Computed values

Q: What does DFT-r2SCAN give for an O atom (bonded to 1 In, 1 Ga and 1 Zn at 1.84 to 2.12 Å) in amorphous InGaZnO4 (defect-free, quenched sample 6) (remark: such values missed their lab check; a learned potential made the glass)?
A: The oxygen-17 quadrupolar coupling C_Q is 3.96 MHz and the EFG asymmetry parameter η is 0.82.

Q: What does transition-state theory on r2SCAN+rVV10 give for the reaction HfCp2Me2 → Hf(C5H5)2Me* + Me* (opening one of the surface's Si-Si bonds; HfCp2Me2 = bis(cyclopentadienyl)dimethylhafnium) on Si(100) (2×1) reconstructed surface with every dimer atom capped by one H (1.18 nm² cell, gas at 10 Pa) (remark: this method missed its lab check on sticking probabilities; a lower path may exist; with estimated vibrations)?
A: The log10 of the net rate per site in s⁻¹ at 150 °C, ignoring competing reactions is -22.5, the log10 of the net rate per site in s⁻¹ at 250 °C, ignoring competing reactions is -18.6, the log10 of the net rate per site in s⁻¹ at 350 °C, ignoring competing reactions is -16.0 and the log10 of the net rate per site in s⁻¹ at 450 °C, ignoring competing reactions is -14.1.